First-principles data

Ga2PdCo (Fm-3m) | r2SCAN meta-GGA | crystallographic density Dx 9.37 g/cm3 | formation energy with respect to competing phases 95 meV per atom | atomization energy per atom 3.95 eV per atom | density of states at the Fermi level 0.28 per eV per atom
Ba3CS (C2/m) | r2SCAN meta-GGA | magnetic moment 0.0 μB/atom
Sn5Pd4Fe2Ti2Zr3 (P4_2/nmc) | DFT (PBEsol) | volume 19 Å^3/atom
PrEuTiO4 (P4/nmm) | r2SCAN+U | heat of formation -3.2 eV per atom